Be/Sn co-substituted wurtzite AlN with cation-site fractions of 4.17% Be and 4.17% Sn, fully relaxed, single Al$_{44}$Be$_{2}$Sn$_{2}$N$_{48}$ SQS by r²SCAN+rVV10 (remark: this method missed its lab check) => kt² 6.6 %
wurtzite-structure Al$_{0.75}$Sc$_{0.25}$N with 4.17% of its cation sites occupied by Y, fully relaxed, single Al$_{34}$Sc$_{12}$Y$_{2}$N$_{48}$ SQS by DFT-HSE06 (remark: the same calculation in r2SCAN+rVV10 missed its lab check) => kt² 16.5 %
wurtzite-structure ZnO with 33.3% of its cation sites occupied by Mg, film orientation (0001), +2% biaxial strain, Zn$_{32}$Mg$_{16}$O$_{48}$ simulation cell, one quasi-random structure by DFT (LDA) (remark: not checked against measurements) => kt² 21.7 %
wurtzite-structure GaN with 33.3% of its cation sites occupied by Gd, film orientation (0001), +3% biaxial strain, Ga$_{32}$Gd$_{16}$N$_{48}$ simulation cell, one quasi-random structure by DFT-r2SCAN (remark: not checked against measurements) => kt² 11.1 %
wurtzite-structure Al$_{0.75}$Sc$_{0.25}$N with 16.7% of its cation sites occupied by La, film orientation (0001), -3% biaxial strain, Al$_{28}$Sc$_{12}$La$_{8}$N$_{48}$ simulation cell, one quasi-random structure by DFT-PBEsol (remark: the same calculation in r2SCAN+rVV10 missed its lab check) => kt² 4.2 %
wurtzite Al0.67Sc0.33N with Ti on 8.33% of the cation sites and C on 8.33% of the anion sites, stress-free, one quasi-random Al28Sc16Ti4C4N44 cell by DFT-PBEsol (remark: the same calculation in r2SCAN+rVV10 missed its lab check) => kt² 29.7 %
Mg/Hf co-substituted wurtzite AlN with cation-site fractions of 16.7% Mg and 16.7% Hf, film orientation (0001), 0% biaxial strain, Al$_{32}$Mg$_{8}$Hf$_{8}$N$_{48}$ simulation cell, one quasi-random structure by DFT (LDA) (remark: the same calculation in r2SCAN+rVV10 missed its lab check) => kt² 21.7 %
Zn/Si co-substituted wurtzite GaN with cation-site fractions of 8.33% Zn and 8.33% Si, film orientation (0001), 0% biaxial strain, Ga$_{40}$Zn$_{4}$Si$_{4}$N$_{48}$ simulation cell, one quasi-random structure by DFT-PBEsol (remark: not checked against measurements) => kt² 1.3 %
Zn/Hf co-substituted wurtzite Al$_{0.75}$Sc$_{0.25}$N with cation-site fractions of 8.33% Zn and 8.33% Hf, fully relaxed, single Al$_{28}$Sc$_{12}$Hf$_{4}$Zn$_{4}$N$_{48}$ SQS by DFT (LDA) (remark: the same calculation in r2SCAN+rVV10 missed its lab check) => kt² 26.1 %
wurtzite-structure AlN with 8.33% of its cation sites occupied by Y, film orientation (0001), -2% biaxial strain, Al$_{44}$Y$_{4}$N$_{48}$ simulation cell, one quasi-random structure by DFT-r2SCAN (remark: the same calculation in r2SCAN+rVV10 missed its lab check) => kt² 4.8 %
Zn/Hf co-substituted wurtzite AlN with cation-site fractions of 16.7% Zn and 16.7% Hf, film orientation (0001), -2% biaxial strain, Al$_{32}$Zn$_{8}$Hf$_{8}$N$_{48}$ simulation cell, one quasi-random structure by DFT-PBEsol (remark: the same calculation in r2SCAN+rVV10 missed its lab check) => kt² 8.1 %
wurtzite-structure AlN with 33.3% of its cation sites occupied by Nd, fully relaxed, single Al$_{32}$Nd$_{16}$N$_{48}$ SQS by DFT (LDA) (remark: the same calculation in r2SCAN+rVV10 missed its lab check) => kt² 8.1 %